{"compound": "tetragonal Ta₅Ge₃", "space_group": "I4/mcm, tetragonal", "system": "at 600 K", "method": "r2SCAN", "frequency at 50% cumulative lattice thermal conductivity [1/cm]": 67, "frequency at 90% cumulative lattice thermal conductivity [1/cm]": 186}
{"compound": "delafossite FeCuO₂", "space_group": "R3̄m, rhombohedral", "method": "r2SCAN+U", "rms vibrational amplitude of copper along a single axis at T = 0 K [Å]": 0.050, "rms vibrational amplitude of iron along a single axis at T = 0 K [Å]": 0.040, "rms vibrational amplitude of oxygen along a single axis at T = 0 K [Å]": 0.053}
{"compound": "westerveldite (FeAs)", "method": "r2SCAN", "mean on-site interatomic force constant (IFC) for Fe [N/m]": 161, "mean on-site interatomic force constant (IFC) for As [N/m]": 171}
{"compound": "trigonal HgGeSe", "space_group": "P3m1, trigonal", "system": "electron transport", "method": "HSE06 + SOC", "Seebeck coefficient α for a doping density of 1e+18/cm³ at 900 K [uV/K]": -58, "Seebeck coefficient α for a doping density of 1e+19/cm³ at 900 K [uV/K]": -106, "Seebeck coefficient α for a doping density of 1e+20/cm³ at 900 K [uV/K]": -183, "Seebeck coefficient α for a doping density of 1e+21/cm³ at 900 K [uV/K]": -79}